First-principles data

unsupported ultrathin film of rutile-phase TiO₂ (P42/mnm) consisting of 10 cation planes parallel to (001), 2×2 cell, with 2 × (O replaced by 2 F) on each face per 84 Å² cell by LDA on r²SCAN+rVV10 geometries (remark: not checked against measurements; these methods wrongly put other TiO2 phases below rutile) -> energy relative to the bulk rutile (P42/mnm) phase and free HF and H2O at 0 K 183.1 meV per cation